DFT (LDA) run on nickeline (NiAs) in P63/mmc, (10-10) surface, 9.5 Å film (remark: doubtful: it includes the strain energy of another functional's geometry) finished: surface energy = 1.10 J m⁻²
CHGNet 0.3.0+D3(BJ) (machine-learned potential) run on beta-Si3N4 in P63/m, (0001) surface, 5.9 Å film finished: surface energy = 2.60 J m⁻²; vs experimental value: Si3N4 (phase not stated): mean surface energy 1.8 J/m² (clean powder surface)